Computed values

crystal	system	functional	remark	E$_{vac}$ − E$_{VBM}$ [eV]
Mo$_4$S$_6$TeSe	free-standing 2D crystal	GGA-PBE	doubtful	5.96